compound  symmetry  case  method  energy relative to the P4/mmm ordering with 67% unlike pairs [meV per atom]
AlFe2Ge  Pmmm  P4/mmm atomic arrangement with 33% mixed pairs  PET-OMat-S (machine-learned potential)  4.522